First-principles data

monoclinic hafnium silicate (HfSiO4) (P2)
functional: r²SCAN
remark: doubtful
hole effective mass mh* harmonically averaged over directions: 2.281 m0

24R-silicon carbide (R3m)
functional: r²SCAN
hole effective mass mh* harmonically averaged over directions: 0.588 m0
lab value: SiC (phase not stated): hole mass = 1 m_e (mean value)

rhombohedral CaB2SnO6 (R-3), at 6 gigapascals
functional: PBEsol
hole effective mass mh* harmonically averaged over directions: 2.337 m0

orthorhombic Hf3ZrO8 (Pmm2), under biaxial strain of +1.5% in the (010) plane
functional: r2SCAN+rVV10
hole effective mass mh* harmonically averaged over directions: 1.266 m0
strain energy Es: 4.448 meV atom⁻¹
mean in-plane normal stress in the tension-positive convention: 4.149 GPa